Simulation summary

Calculations on rhombohedral Ca2Co3Zn (No. 166) with MS0 yield a total magnetic moment per atom of 0.65 μ_B/atom.
With HSEsol, we obtain for Cs2MoI3Br3 (P-3m1) a total magnetic moment per atom of 0.22 μ_B/atom.
With hybrid DFT (HSE06), we obtain for orthorhombic PbCuPt2O6 (No. 65) (on the lattice of PbPdPt2O6) a total magnetic moment per atom of 0.10 μ_B/atom.
With DFT (LDA), we obtain for tetragonal Pt5NiAu4 (No. 123) a total magnetic moment per atom of 0.12 μ_B/atom.
Calculations on tetragonal Na2MoOCl5 (No. 107) with DFT (PBEsol) yield a total magnetic moment per atom of 0.11 μ_B/atom.
Calculations on orthorhombic CoNiZnO4 (No. 74) (at 5 GPa) with DFT (PBEsol) yield a total magnetic moment per atom of 0.14 μ_B/atom.
With DFT (PBEsol), we obtain for tetragonal Pt5NiPd4 (No. 123) a total magnetic moment per atom of 0.15 μ_B/atom.
Calculations on cubic SmCuO3 (No. 221) with PBEsol+SOC yield a total magnetic moment per atom of 0.97 μ_B/atom.
Calculations on tetragonal Rb2MgMnF6 (No. 123) (+1% biaxial strain in the (001) plane) with DSH (remark: not the ground state) yield a total magnetic moment per atom of 0.50 μ_B/atom.
Calculations on MnRu2PdCo2 (P4mm) (on the lattice of MnFe2PdCo2) with HSEsol yield a total magnetic moment per atom of 2.01 μ_B/atom.
With r²SCAN+rVV10, we obtain for Cr2MoTe6 (C2/m) (on the lattice of V2MoTe6) (remark: doubtful) a total magnetic moment per atom of 0.43 μ_B/atom.
With DFT (PBEsol), we obtain for tetragonal ScRhNiSn (No. 119) (on the lattice of ScRhPtSn) a total magnetic moment per atom of 0.00 μ_B/atom.
With rVV10, we obtain for tetragonal URh2Ge2 (No. 139) a total magnetic moment per atom of 0.00 μ_B/atom.
Calculations on Cr2Br7Cl (Cm) with r²SCAN+rVV10 yield a total magnetic moment per atom of 0.40 μ_B/atom.
Calculations on cubic CrGa (No. 221) (+0.8% uniaxial strain along [111]) with MS0 yield a total magnetic moment per atom of 0.00 μ_B/atom.
Calculations on hexagonal Mn3Pb (No. 194) (at 2 GPa) with DFT (r2SCAN) yield a total magnetic moment per atom of 2.94 μ_B/atom.
With SOGGA, we obtain for VAg5 (P2/m) (at 6 GPa) a total magnetic moment per atom of 0.00 μ_B/atom.
With DFT (r2SCAN), we obtain for rhombohedral FeCo3Au3 (No. 160) a total magnetic moment per atom of 1.24 μ_B/atom.
Calculations on orthorhombic Fe3CoNi8 (No. 65) with DFT (LDA) yield a total magnetic moment per atom of 1.22 μ_B/atom.
Calculations on tetragonal CrPt2In (No. 123) (+2.4% biaxial strain in the (001) plane) with hybrid DFT (HSE06) (remark: doubtful: the run may have ended in a false, metastable or unconverged electronic or spin state) yield a total magnetic moment per atom of 0.02 μ_B/atom.
With DFT (PBEsol), we obtain for TiCo5 (Cm) (+1.5% biaxial strain in the (010) plane) a total magnetic moment per atom of 0.88 μ_B/atom.
Calculations on cubic VCo (No. 221) (-1.5% uniaxial strain along [111]) with DFT (LDA) yield a total magnetic moment per atom of 0.83 μ_B/atom.
Calculations on tetragonal La2NiSnO6 (No. 123) (at 6 GPa) with LAK yield a total magnetic moment per atom of 0.20 μ_B/atom.
In the lab, Mn3Ga (cubic D0_3, Fm-3m) shows a saturation moment per atom of 0.133 μB (film, 300 K, on V-buffered MgO, possible atomic disorder). Calculations on cubic Mn3Ga (No. 225) (+2% biaxial strain in the (111) plane) with DFT (PBEsol) yield a total magnetic moment per atom of 0.01 μ_B/atom.